According to r2SCAN meta-GGA, Mg1 O6 Ti2 Zn1 in R-3 has a mass that the first step takes up as Si of 5.0 %.